Calculated properties

With rev-vdW-DF2//r²SCAN+rVV10, we obtain for the reaction Ru(chd)(CO)3 → Ru(chd)(CO)2* + CO (Ru(chd)(CO)3 = tricarbonyl(1,3-cyclohexadiene)ruthenium) on amorphous WO$_3$ with 4.1 OH/nm² (model of the native oxide on W) (1.46 nm² cell) (remark: r2SCAN+rVV10 missed its lab check on barriers; a lower path may exist; one patch of a glass that a learned potential made) an activation barrier (from the adsorbed state) of 1.69 eV and a transition-state energy (relative to the separated reactants) of 1.05 eV.

With HSE06-D3(BJ)//r²SCAN+rVV10, we obtain for the reaction O-H* + RuCp2 → O-Ru(C5H5)* + CpH (RuCp2 = bis(cyclopentadienyl)ruthenium) on hydroxylated rutile SnO2(110), with 4.7 terminal OH and 4.7 bridging OH per nm² (1.29 nm² cell) (remark: r2SCAN+rVV10 missed its lab check on barriers; an electron probably moves on adsorption; other bonds change too; sensitive to the slab's thickness) an activation barrier (from the adsorbed state) of 1.87 eV.

With rev-vdW-DF2//r²SCAN+rVV10, we obtain for the reaction Ru(CO)3(chd·H)* + H2 → RuH(CO)3(chd·H)* + H* (with that H on an atom that held the fragment) on amorphous TiO2 with 4.1 OH per nm², carrying the product of O-H* + Ru(chd)(CO)3 → O-Ru(CO)3(chd·H)* (1.46 nm² cell) (remark: not checked against measurements; one patch of a glass that a learned potential made; the saddle may be that of another motion) an activation barrier (from the adsorbed state) of 1.14 eV and a transition-state energy (relative to the separated reactants) of 1.04 eV.

With rev-vdW-DF2//r²SCAN+rVV10, we obtain for the reaction Hf(MeCp)2Me2 → C14H19Hf* + H* (by C-H scission; Hf(MeCp)2Me2 = dimethylbis(methylcyclopentadienyl)hafnium) at a full inhibitor layer of acetic acid (bound by AcOH → C2H3O2* + ½ H2; 7.4 per nm²) on bare W(110) (1.48 nm² cell) (remark: not checked against measurements; from a constrained structure, not a true saddle; its electronic state is in doubt; the inhibitors move aside, over an unknown barrier) an activation barrier (from the adsorbed state) of 5.09 eV.

With rev-vdW-DF2//r²SCAN+rVV10, we obtain for the reaction C10H23Si* + H2 → C10H24Si + H* at a full inhibitor layer of (dimethylamino)dimethyl(octyl)silane (bound by SiMe2(nOct)(NMe2) + H* → SiC10H23* + C2H7N; 2.8 per nm²) on a-SiO$_2$ (4.1 OH/nm²) (1.45 nm² cell) (remark: r2SCAN+rVV10 missed its lab check on layers' densities and losses; crowded by its periodic images; one patch of a glass that a learned potential made; the reference surface relaxed to a lower form; the slab has a lower form) an activation barrier (from the adsorbed state) of 2.36 eV and a transition-state energy (relative to the separated reactants) of 2.35 eV.

With ωB97M-V//r²SCAN+rVV10, we obtain for the reaction Si3H8 → SiH(SiH3)2* + H* (opening one of the surface's Si-Si bonds) on H-terminated Si(110) (one H per top-layer Si atom) (1.25 nm² cell) (remark: r2SCAN+rVV10 missed its lab check on barriers) an activation barrier (from the adsorbed state) of 2.87 eV and a transition-state energy (relative to the separated reactants) of 2.43 eV.

Calculations on the reaction 2 C8H17S* → C16H34S* + S* at a full inhibitor layer of 1-octanethiol (bound by OctSH → C8H17S* + ½ H2; 5.6 per nm²) on pristine (100) surface of TiN (1.78 nm² cell) with RPBE//r²SCAN+rVV10 (remark: r2SCAN+rVV10 missed its lab check on layers' densities and losses; a higher saddle may lie on the way) yield an activation barrier of 1.68 eV.

Calculations on the reaction Ru(tmm)(CO)3 → Ru(tmm)(CO)2* + CO* (and then CO leaves to the gas; Ru(tmm)(CO)3 = tricarbonyl(trimethylenemethane)ruthenium) on Cu(100) carrying one Cl per two surface atoms in fourfold hollows, c(2×2) ordered (1.01 nm² cell) with optB88-vdW//r²SCAN+rVV10 (remark: r2SCAN+rVV10 missed its lab check on barriers; a higher saddle may lie on the way) yield an activation barrier (from the adsorbed state) of 1.79 eV and a transition-state energy (relative to the separated reactants) of 1.23 eV.

Calculations on the reaction Ru(CO)3(tmm·H)* + H2 → Ru(CO)2(tmm·H)(H2)* + CO on amorphous MoO3 with 4.1 OH per nm² (a model of molybdenum's native oxide), carrying the product of O-H* + Ru(tmm)(CO)3 → O-Ru(CO)3(tmm·H)* (1.46 nm² cell) with r²SCAN+rVV10 (remark: not checked against measurements; one patch of a glass that a learned potential made; the ligand could probably leave far faster unaided) yield an activation barrier (from the adsorbed state) of 1.64 eV and a transition-state energy (relative to the separated reactants) of 1.40 eV.

With HSE06-D3(BJ)//r²SCAN+rVV10, we obtain for the reaction C6H6N* + H* → aniline at a full inhibitor layer of aniline (bound by aniline + OH* → C6H6N* + H2O; 4.9 per nm²) on hydroxyl-covered wurtzite ZnO(0001) (bridging OH coverage 5.6 nm⁻²) (1.44 nm² cell) (remark: r2SCAN+rVV10 missed its lab check on layers' densities and losses; the initial surface has a lower form; the polar slab has an unscreened field) an activation barrier of 1.94 eV, a reaction energy (to the adsorbed products) of 1.11 eV and a reaction energy (to the separated products) of 2.04 eV.

With r²SCAN+rVV10, we obtain for the reaction Hf(NMe2)4 → Hf(NMe2)3* + NMe2* (Hf(NMe2)4 = tetrakis(dimethylamido)hafnium) on bare ruthenium(10$\bar{1}$0) (0.92 nm² cell) (remark: this method missed its lab check on barriers; crowded by its periodic images; its electronic state is in doubt; r2SCAN+rVV10's magnetism here may be an artefact) an activation barrier (from the adsorbed state) of 0.63 eV.

With ωB97M-V//r²SCAN+rVV10, we obtain for the reaction Mo(PhEt)(PhEt·H)* + H2 → Mo(PhEt·H)(H2)* + PhEt (with the co-reactant's H-H bond parted) on β-Si3N4(0001) with 6.0 OH and 6.0 NH per nm², carrying the product of O-H* + Mo(PhEt)2 → O-Mo(PhEt)(PhEt·H)* (1.50 nm² cell) (remark: not checked against measurements; a lower path may exist; from a constrained structure, not a true saddle; the products lie above the transition state; the reference surface relaxed to a lower form; the slab has a lower form; the surface rearranged as it relaxed) an activation barrier (from the adsorbed state) of 1.18 eV and a transition-state energy (relative to the separated reactants) of 1.09 eV.